At the r2SCAN meta-GGA level, CaAl4S7 in Pmn21 shows a bulk over shear modulus of 1.23, a longitudinal sound speed of 4.61 km/s, a transverse sound speed of 2.88 km/s, a mean sound speed of 3.17 km/s, a Debye temperature of 328 K and a minimum lattice thermal conductivity of 0.69 W/(m K).

According to r2SCAN meta-GGA, intermetallic TaW2 in P-3m1 has an absorption of a small sphere in water (400 to 700 nm) of 12 μm²/μm³ and an absorption of a small sphere in water (700 to 1350 nm) of 4.5 μm²/μm³.

At the r2SCAN meta-GGA level, Sc5Ni2RhIn2 in P4/mbm shows a mean Bader basin volume (Sc) of 11.9 Å³, a mean Bader basin volume (Ni) of 21.3 Å³, a mean Bader basin volume (Rh) of 29.3 Å³ and a mean Bader basin volume (In) of 29.3 Å³.

At the r2SCAN meta-GGA level, Na3LiFeH6 (sodium lithium iron hydride) in R-3m shows an energy above hull of 19 meV/atom, a cohesive energy of 2.40 eV/atom and a density of 1.80 g/cm³.

At the r2SCAN meta-GGA level, Ca2PaH8 (calcium protactinium hydride) in Immm shows a net magnetic moment of 0.09 μB per atom.

At the r2SCAN meta-GGA level, intermetallic YPdPtIn in P-6m2 shows a width of hyperbolic range of 0.00 eV and a mean interband ε2 from 800 to 2500 nm of 34.

According to r²SCAN+rVV10, RbTl2Cu2Br7 (rubidium thallium copper bromide) in R32 has a net magnetic moment of 0.17 μB per atom.

At the r2SCAN meta-GGA level, TiVGe (titanium vanadium germanide) in I4/mmm shows a unscreened plasma energy of free electrons of 3.40 eV, a least unscreened plasma energy over polarisations of 2.67 eV, a lowest plasmon of 18.76 eV, a plasmonic quality −ε1/ε2 at 633 nm of 0.03, a sunlight absorbed by an opaque piece of 43 % and a daylight through a 10 nm film of 22 %.